AgLiCdO2 [C2/m] by MACE-MPA-0+D3(BJ) (machine-learned potential) (remark: without LO-TO splitting) -> highest Γ-point phonon frequency 566 cm-1
YNi2 [Fd-3m] by TM -> computed bandgap energy 0.00 eV
YIn3O6 [R3] by HSE06 -> crystal density 6.695 g/cm3, mean nearest-neighbour distance 2.138 angstrom, lattice constant a 5.556 angstrom, cell parameter along the c axis 14.73 angstrom, average nearest-neighbor distance around In (CN = 6) 2.196 angstrom, average nearest-neighbor distance around Y (CN = 6) 2.277 angstrom
NaLiCdSnS3Se [P1] by PET-OMat-S+D3(BJ) (machine-learned potential) -> B0 37 GPa
spinel CdIn2O4 by vdW-DF-cx -> wavenumber of the lowest-lying optical phonon at the Brillouin zone centre (negative if imaginary) 72.99 cm-1
LaYV2O8 [I-4m2] by PBEsol -> εs 12.5
RbRhS2 [P-3m1] by AM05 -> effective mass of electrons 0.43 m₀
Co2NbSi2 [I4/mmm], biaxial ε∥ = +0.8%, (100) plane by mBEEF -> density of states within about 0.2 eV of the Fermi energy 0.425 states/eV per atom, strain energy per atom 1.765 meV per atom, mean in-plane stress σ∥ (positive = tensile) 3.187 GPa
YScIn2N4 [P4/mmm] by HSE06 -> computed bandgap energy 0.95 eV
LaLuCu2O2Se2 [P4mm], -0.8% uniaxial strain along [100] by r²SCAN+D4 -> computed bandgap energy 1.53 eV
Sn3AsO4F3 [R3], on the lattice of Sn3PO4F3 by DD-r²SCANH -> computed bandgap energy 5.61 eV
AgCaYF6 [P3] by WC -> formation energy -3.35 eV atom⁻¹